Q: What does HSE06 on r2SCAN+rVV10 geometries give for free-standing TiO2(100) (α-PbO2-type parent phase, Pbcn, No. 60, thickness of 5 cation layers) (indices in the a, b, c = 4.5, 5.5, 4.9 Å setting, adsorbate-free) (remark: not checked against measurements; these methods wrongly put other TiO2 phases below rutile)?
A: The energy relative to bulk rutile (P42/mnm) is 424.5 meV per cation and the E_bulk(parent crystal) − E_bulk(rutile, P42/mnm) is -6.7 meV per cation.